Simulation summary

r²SCAN run on h-BN, N antisite on the B site (N(B)) finished: ε(+/0) − Ev = 1.45 eV
HSE06 run on Ca2Zr3O8 (C2/m), N on O's site, site 4i at 0.1 0 0.41 finished: ε(0/−) − Ev = 2.07 eV, Ec − ε(0/−) = 3.32 eV